DFT results

[OFR2] HfNb5C4 [P-1]: density of states within about 0.4 eV of the Fermi level = 0.442 states/eV per atom
[r2SCAN] SrZn2Ge2 (strontium zinc germanide) [P4/nmm], (100) face, 4.3 Å film: mean distance to the nearest neighbour = 2.658 Å, distance between the film's outermost nuclei = 2.700 Å, shortest distance between two atoms = 2.507 Å